DFT results

Calculations on Si2H6* → 2 SiH3* on (CH3)3CN-precovered Mo(110) (2.9 (CH3)3CN/nm²) (in-plane cell area 1.75 nm²) with rev-vdW-DF2 (remark: this method missed its lab check on clean surfaces' barriers; an adsorbed state may be short-lived; the path may rise further; only an estimate, as no saddle converged) yield a reverse reaction barrier with respect to separately adsorbed products of 3.95 eV.

Calculations on the loss of one H atom from adsorbed CH3CH2OH to the Rh(111) surface, leaving CH2CH2OH* and H*, at a CO precoverage of 9.9 per nm² (in-plane cell area 1.01 nm²) with RPBE//rev-vdW-DF2 yield a reverse reaction barrier with respect to separately adsorbed products of 0.39 eV and an E_TS(covered) − E_TS(clean), both relative to the gas phase of 1.27 eV.